Calculated properties

Q: What does GGA-PBEsol give for TaHf2N2 (space group R-3m)?
A: The basal-plane resistivity due to electron-phonon scattering at 300 K is 53.68 micro-ohm cm, the c-axis resistivity due to electron-phonon scattering at 300 K is 19.64 micro-ohm cm, the electron-phonon mass enhancement parameter λ is 0.725 and the conduction-electron mean free path at 300 K is 3.811 nm.

Q: What does r²SCAN give for CuLaSi2 (space group R-3m)?
A: The basal-plane resistivity due to electron-phonon scattering at 300 K is 28.57 micro-ohm cm, the c-axis resistivity due to electron-phonon scattering at 300 K is 55.85 micro-ohm cm, the electron-phonon mass enhancement parameter λ is 0.474 and the conduction-electron mean free path at 300 K is 7.289 nm.

Task: estimate the GGA-PBEsol result for CuRhIr2 (space group I-4m2) (in the Ir2RhPt lattice).
Answer: basal-plane resistivity due to electron-phonon scattering at 300 K 12.10 micro-ohm cm, c-axis resistivity due to electron-phonon scattering at 300 K 37.51 micro-ohm cm, electron-phonon mass enhancement parameter λ 0.409 and conduction-electron mean free path at 300 K 4.838 nm

Task: estimate the r²SCAN result for AlMoTi2C2 (space group P3m1).
Answer: basal-plane resistivity due to electron-phonon scattering at 300 K 35.79 micro-ohm cm, c-axis resistivity due to electron-phonon scattering at 300 K 88.63 micro-ohm cm, electron-phonon mass enhancement parameter λ 0.354 and conduction-electron mean free path at 300 K 5.368 nm

Q: What does r²SCAN give for GaRh2LaGe (space group I4mm)?
A: The basal-plane resistivity due to electron-phonon scattering at 300 K is 43.56 micro-ohm cm, the c-axis resistivity due to electron-phonon scattering at 300 K is 14.34 micro-ohm cm, the electron-phonon mass enhancement parameter λ is 0.476 and the conduction-electron mean free path at 300 K is 6.885 nm.

Task: estimate the r²SCAN result for Ga3PtSc3Si2 (space group P-62m).
Answer: basal-plane resistivity due to electron-phonon scattering at 300 K 54.65 micro-ohm cm, c-axis resistivity due to electron-phonon scattering at 300 K 81.69 micro-ohm cm, electron-phonon mass enhancement parameter λ 0.797 and conduction-electron mean free path at 300 K 4.201 nm

Task: estimate the r²SCAN result for Ti3SnN2 (space group P63/mmc).
Answer: basal-plane resistivity due to electron-phonon scattering at 300 K 62.13 micro-ohm cm, c-axis resistivity due to electron-phonon scattering at 300 K 64.02 micro-ohm cm, electron-phonon mass enhancement parameter λ 0.635 and conduction-electron mean free path at 300 K 2.861 nm

Q: What does r²SCAN give for Cd4Li5 (space group P-3m1) (in the Li5In4 lattice)?
A: The basal-plane resistivity due to electron-phonon scattering at 300 K is 12.26 micro-ohm cm, the c-axis resistivity due to electron-phonon scattering at 300 K is 19.11 micro-ohm cm, the electron-phonon mass enhancement parameter λ is 0.497 and the conduction-electron mean free path at 300 K is 8.884 nm.

Q: What does r²SCAN give for Al9Co2Sr (space group P6/mmm)?
A: The basal-plane resistivity due to electron-phonon scattering at 300 K is 16.23 micro-ohm cm, the c-axis resistivity due to electron-phonon scattering at 300 K is 8.033 micro-ohm cm, the electron-phonon mass enhancement parameter λ is 0.122 and the conduction-electron mean free path at 300 K is 28.11 nm.

Task: estimate the r²SCAN result for SnNi2Zr (space group P63/mmc) (in the ZrNi2Al lattice).
Answer: basal-plane resistivity due to electron-phonon scattering at 300 K 21.39 micro-ohm cm, c-axis resistivity due to electron-phonon scattering at 300 K 71.84 micro-ohm cm, electron-phonon mass enhancement parameter λ 0.364 and conduction-electron mean free path at 300 K 6.708 nm

Q: What does r²SCAN give for tantalum digermanide (space group I4/mmm) (in the MoGe2 lattice)?
A: The basal-plane resistivity due to electron-phonon scattering at 300 K is 7.354 micro-ohm cm, the c-axis resistivity due to electron-phonon scattering at 300 K is 10.36 micro-ohm cm, the electron-phonon mass enhancement parameter λ is 0.242 and the conduction-electron mean free path at 300 K is 16.91 nm.
In the lab, unstrained TaGe2 (P6222) shows a resistivity of 70.5 μΩ cm (298 K).

Q: What does GGA-PBEsol give for Zr2CAs (space group P63/mmc) (in the Ti2CAs lattice)?
A: The basal-plane resistivity due to electron-phonon scattering at 300 K is 26.41 micro-ohm cm, the c-axis resistivity due to electron-phonon scattering at 300 K is 10.27 micro-ohm cm, the electron-phonon mass enhancement parameter λ is 0.402 and the conduction-electron mean free path at 300 K is 7.428 nm.